Calculated properties

a free-standing (111) film of 5 cation layers cut from polar orthorhombic (Pca21) Hf0.5Zr0.5O2, polar axis c, Hf and Zr in alternate planes, with 2 × (OH⁻ added on the positive face and H⁺ added on the negative face) per 45 Å² cell
functional: r2SCAN+rVV10
remark: not checked against measurements; sensitive to the arrangement of H; the k-mesh can miss a band edge
electron affinity (positive polarization face): 1.41 eV